[HSE12s] GeSiC (P3m1), at 12 GPa: density of electronic states g(E) within roughly 0.2 eV on either side of the Fermi level = 0.166 states/eV per atom
[SCAN] InAlGe2 (P4/mmm) (remark: doubtful): density of electronic states g(E) within roughly 0.2 eV on either side of the Fermi level = 0.380 states/eV per atom, average Fermi velocity = 11.04 10⁵ m/s
[WC] SnV (P6/mmm): density of electronic states g(E) within roughly 0.2 eV on either side of the Fermi level = 0.868 states/eV per atom
[r2SCAN+SOC] NbVN2 (Pmm2): density of electronic states g(E) within roughly 0.2 eV on either side of the Fermi level = 0.107 states/eV per atom
[r2SCAN+D3(BJ)] Ca3MgN (Pm-3m): density of electronic states g(E) within roughly 0.2 eV on either side of the Fermi level = 0.627 states/eV per atom
[HSE06] InNi2Nb (Fm-3m): density of electronic states g(E) within roughly 0.2 eV on either side of the Fermi level = 0.376 states/eV per atom, average Fermi velocity = 5.038 10⁵ m/s
[r2SCAN] Y2CuAu (Fm-3m): density of electronic states g(E) within roughly 0.2 eV on either side of the Fermi level = 0.527 states/eV per atom, average Fermi velocity = 4.942 10⁵ m/s
[r2SCAN+SOC] Al6CuAg2 (P-3m1): density of electronic states g(E) within roughly 0.2 eV on either side of the Fermi level = 0.261 states/eV per atom
[BEEF-vdW] GaMoB4 (Immm): density of electronic states g(E) within roughly 0.2 eV on either side of the Fermi level = 0.395 states/eV per atom
[LDA] NiPdV (P-6m2): density of electronic states g(E) within roughly 0.2 eV on either side of the Fermi level = 0.829 states/eV per atom, average Fermi velocity = 3.638 10⁵ m/s
[r2SCAN+rVV10] TiMn2Ga (Fm-3m), +2.4% biaxial strain in the (001) plane (remark: doubtful): density of electronic states g(E) within roughly 0.2 eV on either side of the Fermi level = 0.735 states/eV per atom, average Fermi velocity = 3.977 10⁵ m/s, spin polarization near the Fermi level = -27.34 %, maximum spin magnetic moment on a single atom = 3.279 μ_B, energy difference ΔE with respect to the unstrained lattice = 6.518 meV/atom, direction-averaged in-plane stress σip (positive for tension) = 3.118 GPa
[HSE12s] MoWTaHf (Pm), in the unit cell of TiTaWMo: density of electronic states g(E) within roughly 0.2 eV on either side of the Fermi level = 0.760 states/eV per atom, average Fermi velocity = 5.014 10⁵ m/s
[vdW-DF3-opt1] NiPtSr (Imma): density of electronic states g(E) within roughly 0.2 eV on either side of the Fermi level = 0.793 states/eV per atom
[r2SCAN] Pd5Co (Cmmm): density of electronic states g(E) within roughly 0.2 eV on either side of the Fermi level = 0.972 states/eV per atom, spin polarization near the Fermi level = -45.95 %, maximum spin magnetic moment on a single atom = 2.369 μ_B
[r2SCAN] Al3Ru4Si (Pmmm): density of electronic states g(E) within roughly 0.2 eV on either side of the Fermi level = 0.640 states/eV per atom
[v2-sregTM] L12 AgPt3 (Pm-3m), -0.8% uniaxial strain parallel to [001] (remark: doubtful): density of electronic states g(E) within roughly 0.2 eV on either side of the Fermi level = 0.917 states/eV per atom